Calculated properties

Q: What does PET-OMAD-S (machine-learned potential) give for CGe3Si6 (space group Imm2)?
A: The shear modulus (Hill average) is 53.58 GPa, the Young's modulus (Hill average) is 134.7 GPa, the Poisson's ratio (Hill average) is 0.257, the Vickers hardness (empirical estimate) is 8.091 GPa, the longitudinal speed of sound in a polycrystal is 6.809 km/s and the transverse speed of sound in a polycrystal is 3.893 km/s.